First-principles data

compound  space group  theory  result
Ti$_5$Ru$_4$Ga  P4/mmm, No. 123  r²SCAN  colour CIELAB (L*) 81; colour CIELAB (a*) 0.00; colour CIELAB (b*) -1; colour CIELAB (C*) 1
Na$_2$Mn$_2$VSe$_4$  C2/m, No. 12  HSE  calculated band gap 2.60 eV